Computed values

crystal; system; functional; remark; result
α-cristobalite SiO2(101) with 4.9 single silanols per nm²; "reaction O-Zr(NMe2)3* + O3 → O-Zr(NMe2)2(NMeCH2-OOOH)* (oxidant's insertion; following O-H* + Zr(NMe2)4 → O-Zr(NMe2)3* + HNMe2; the grafted Zr is bonded to one O and one OH of the surface), 1.63 nm² cell"; transition-state theory on HSE06-D3(BJ)//r2SCAN+rVV10; "not checked against measurements; a higher saddle may lie on the way; a lower path may exist; a spin crossing wasn't calculated; an electron probably moves on adsorption; its electronic state is in doubt; one determinant describes ozone poorly; other bonds change too; the starting surface has a lower form; the surface has already gained unpaired spins"; "log k (base 10, s⁻¹) referenced to the adsorbed state, T = 100 °C 0.0; log k (base 10, s⁻¹) referenced to the adsorbed state, T = 200 °C 2.8; log k (base 10, s⁻¹) referenced to the adsorbed state, T = 300 °C 4.6; log k (base 10, s⁻¹) referenced to the adsorbed state, T = 400 °C 5.9"
β-phase Si3N4(0001) at coverages of 6.0 NH2 nm⁻² and 6.0 NH nm⁻²; "reaction N-GaEt2* + N2H4 → N-GaEt(NHNH2)* + C2H6 (co-reactant's ligand exchange; following N-H* + GaEt3 → N-GaEt2* + C2H6; the grafted Ga is bonded to one N and one NH2 of the surface), 1.50 nm² cell"; transition-state theory on rev-vdW-DF2//r2SCAN+rVV10; r2SCAN+rVV10 missed its lab check on barriers; "decadic logarithm of the unimolecular rate constant (s⁻¹) for reaction of the adsorbed complex at 100 °C -7.4; decadic logarithm of the unimolecular rate constant (s⁻¹) for reaction of the adsorbed complex at 200 °C -3.0; decadic logarithm of the unimolecular rate constant (s⁻¹) for reaction of the adsorbed complex at 300 °C -0.1; decadic logarithm of the unimolecular rate constant (s⁻¹) for reaction of the adsorbed complex at 400 °C 1.9"
otherwise clean Si0.5Ge0.5(001)-2×1, strained to the lattice of Si (−2.0%); "reaction GaCH3* → Ga* + CH3* (decomposition of an adsorbed fragment; the group's CH3 moves to a surface Ge atom that is bonded to its site) bridging neighbouring atoms of two dimers in one row (Si and Si), 2.36 nm² cell"; transition-state theory on HSE06-D3(BJ)//r2SCAN+rVV10; "r2SCAN+rVV10 missed its lab check on barriers; one random arrangement of the alloy; the reference surface relaxed to a lower form"; "log k (base 10, s⁻¹), 400 °C 4.2; log k (base 10, s⁻¹), 600 °C 6.2; log k (base 10, s⁻¹), 800 °C 7.4; log k (base 10, s⁻¹), 1000 °C 8.3"
Ge(100)-(2×1):OH,H with one OH and one H per dimer and the OH groups aligned along one side of the row; reaction O-H* + AlMe2(OiPr) → O-AlMe(OiPr)* + CH4 (first ligand exchange), 1.28 nm² cell; transition-state theory on rev-vdW-DF2//r2SCAN+rVV10; r2SCAN+rVV10 missed its lab check on barriers; "log k (base 10, s⁻¹) referenced to the adsorbed state, T = 100 °C 2.4; log k (base 10, s⁻¹) referenced to the adsorbed state, T = 200 °C 4.7; log k (base 10, s⁻¹) referenced to the adsorbed state, T = 300 °C 6.2; log k (base 10, s⁻¹) referenced to the adsorbed state, T = 400 °C 7.3"